Q: What does r2SCAN+U+rVV10 and HSE06 give for CoSb2O3Br2 (space group P-1)?
A: The static dielectric constant κ is 11.1.

Q: What does r2SCAN + spin-orbit coupling give for holes in SrCa2F6 (space group I4/mmm)?
A: The thermopower S with 1e+18 carriers/cm³ at 600 K is 871 uV/K, the thermopower S with 1e+19 carriers/cm³ at 600 K is 673 uV/K, the thermopower S with 1e+20 carriers/cm³ at 600 K is 475 uV/K and the thermopower S with 1e+21 carriers/cm³ at 600 K is 281 uV/K.

Task: estimate the r2SCAN result for BaMnPF (space group P4/nmm).
Answer: heat capacity per unit mass at constant volume and 298 K 0.381 J/(g K)

Task: estimate the r2SCAN result for Sm2US5 (space group Pnma) (remark: without LO-TO splitting).
Answer: maximum zone-center phonon frequency (no LO-TO splitting) 336 cm-1

Task: estimate the HSE06 + spin-orbit coupling result for n-type conduction in caesium aluminate (space group Fd-3m).
Answer: maximum PF/τ at 300 K with a Seebeck coefficient of at least 100 μV/K in magnitude 2.4 ×10¹⁰ W/(m K² s) and maximum PF/τ at 600 K with a Seebeck coefficient of at least 100 μV/K in magnitude 39 ×10¹⁰ W/(m K² s)

Q: What does r2SCAN give for Y2As4O9 (space group P-1)?
A: The heat capacity per unit mass at constant volume and 298 K is 0.466 J/(g K).

Task: estimate the PBEsol + spin-orbit coupling result for TaRh3Al2 (space group P4/mmm).
Answer: ω_p 5.3 eV, rms Fermi velocity 0.69 ×10⁶ m/s, N_↑(E_F) + N_↓(E_F) 0.31 per eV per atom, λ 0.27, electron–phonon transport coupling constant λ_tr 0.28 and phonon energy ħω where cumulative λ_tr(ω) reaches λ_tr/2 12 meV

Task: estimate the r2SCAN+rVV10 result for SrLa2Se4 (space group I-42d) (600 K).
Answer: lattice thermal conductivity (k_L) 0.99 W/m-K, k_L (no isotope scattering) 1.0 W/m-K, κ_lat (grain size 100 nm) 0.90 W/m-K, lattice component of thermal diffusivity 0.65 mm²/s, volumetric heat capacity at constant volume 1.52 MJ/(m³ K) and anharmonic phonon linewidth as a percentage of phonon frequency (weighted by heat capacity) 3.0

Task: estimate the HSE06 + spin-orbit coupling result for n-type conduction in monoclinic cobalt diarsenide.
Answer: thermopower S with 1e+18 carriers/cm³ at 600 K 9 uV/K, thermopower S with 1e+19 carriers/cm³ at 600 K -277 uV/K, thermopower S with 1e+20 carriers/cm³ at 600 K -294 uV/K and thermopower S with 1e+21 carriers/cm³ at 600 K -134 uV/K

Task: estimate the r2SCAN result for Lu5Ru2O12 (space group C2/m) (remark: without LO-TO splitting).
Answer: maximum zone-center phonon frequency (no LO-TO splitting) 834 cm-1

Q: What does r2SCAN give for K3PuO4(OH)2·2H2O (space group P21/c)?
A: The phonon cutoff frequency is 3581 cm-1, the frequency of the highest longitudinal optical (LO) mode at the Γ point is 3581 cm-1, the mean vibrational frequency is 755 cm-1, the θ_D (from mean phonon frequency) is 1448 K, the max. phononic bandgap width is 1231 cm-1 and the energy of zero-point lattice vibrations is 140.4 meV per atom.

Task: estimate the r2SCAN result for La2AgCuO2S2 (space group P-4m2).
Answer: mean ε_∞ 6.39

Q: What does HSE06 give for MoO3 (space group P63/m)?
A: The electronic contribution to the dielectric constant is 3.46, the index of refraction is 1.86, the double refraction is 0.175, the optical reflectivity at photon energies below E_g is 0.091 and the electronic polarizability volume is 6.62 Å³ per formula unit.
Experiment gives MoO3 (Pnma) an electronic permittivity of 5.31 and a refractive index of 2.3.

Task: estimate the r2SCAN result for TbNi4B (space group P6/mmm).
Answer: λ 0.23, relative contribution of the three lowest phonon branches to λ 16 %, superconducting T_c without 4f moments 0.00 K, superconducting transition temperature from an anisotropic calculation without 4f moments 0.00 K, phonon-enhanced Sommerfeld coefficient 6.2 mJ/(K² mol of formula units) and N_↑(E_F) + N_↓(E_F) 0.36 per eV per atom

Task: estimate the HSE06 result for C2H6SeSCl2 (space group P21).
Answer: electronic contribution to the dielectric constant 3.38, index of refraction 1.84, double refraction 0.281, optical reflectivity at photon energies below E_g 0.087 and electronic polarizability volume 17.5 Å³ per formula unit

Q: What does r2SCAN+rVV10 give for TlBaAsS4 (space group P21/m)?
A: The vibrational Helmholtz free energy at 50 K is 30 meV per atom, the vibrational Helmholtz free energy at 100 K is 24 meV per atom, the vibrational Helmholtz free energy at 200 K is -1 meV per atom, the vibrational Helmholtz free energy at 298 K is -36 meV per atom, the vibrational Helmholtz free energy at 600 K is -185 meV per atom and the vibrational Helmholtz free energy at 1000 K is -443 meV per atom.